| Formula | Symmetry | Functional | Volume-normalized absorption cross section of a small nanosphere in water (400–700 nm) [μm²/μm³] | Volume-normalized absorption cross section of a small nanosphere in water (700–1350 nm) [μm²/μm³] |
|---|---|---|---|---|
| YRhSb | P-62m | r2SCAN | 11 | 4.6 |
| tetragonal intermetallic Zn2In2Sn | P4/mbm, #127 | r2SCAN | 4.1 | 1.0 |
| tetragonal intermetallic Y3ScRu4 | P4/mmm, #123 | r2SCAN | 18 | 8.7 |
| cubic intermetallic NbNi4Cu | F-43m, #216 | r2SCAN | 12 | 3.2 |
| monoclinic intermetallic Ta8WMo2 | C2/m, #12 | r2SCAN | 13 | 5.1 |
| hexagonal intermetallic Ca3Sn | P6_3/m, #176 | r2SCAN | 17 | 4.9 |
| orthorhombic intermetallic NbMoRhPt | Pmmm, #47 | r2SCAN | 8.5 | 3.8 |
| tetragonal ZrRu2RhB (zirconium ruthenium rhodium boride) | P4/mmm, #123 | r2SCAN | 5.6 | 4.9 |
| TaWMo | P3m1 | r2SCAN | 11 | 4.1 |
| orthorhombic intermetallic Sr3Mg4Ga4 | Immm, #71 | r2SCAN | 22 | 6.5 |
| orthorhombic intermetallic V6W5Ru | Immm, #71 | r2SCAN | 10 | 4.0 |
| Y2Rh12Si7 | P-3 | r2SCAN | 16 | 4.1 |
| hexagonal intermetallic LaCuZn4 | P-6m2, #187 | r2SCAN | 16 | 5.6 |
| tetragonal intermetallic Sr2Au5Al | I4mm, #107 | r2SCAN | 21 | 5.6 |
| tetragonal intermetallic MoFe2Ni | P4/mmm, #123 | r2SCAN | 7.2 | 2.6 |
| Cu8Ag | Immm | r2SCAN | 29 | 1.1 |